Simulation summary

| Crystal | Symmetry | Case | Method | Remark | Result |
|---|---|---|---|---|---|
| rhombohedral BiScSe2 | R-3m | (01-15) surface plane | r²SCAN+rVV10 | perhaps lowered by a distortion | surface energy 0.44 J/m2 |
| monoclinic Al5Ti | P2/m | (001) surface plane | r2SCAN | - | work function 4.34 eV |
| Al11O15N | P1 | - | HSE06 | - | energy of formation -2.98 eV/atom |
| monoclinic O3Zr | P2_1/m | - | r2SCAN | - | calculated Kane energy of the transition across the least direct gap 0.00 eV |
| orthorhombic BaNb3O6V | Pmmm | - | r2SCAN | - | net moment 0.00 μB/atom |
| rhombohedral Hf2O13S3 | R-3c | - | HSE06 | - | calculated band gap 6.87 eV |
| In4S3 | Pnnm | - | HSE06 | - | calculated least direct gap 1.26 eV; density 4.99 g/cm³; energy above competing phases 36 meV/atom |
| cubic Cd2K2O12S3 | P2_13 | - | HSE06 | - | electronic permittivity 2.42; lowest optical vibration at Γ -36 cm⁻¹; highest vibration at Γ, with the longitudinal shift 1247 cm⁻¹ |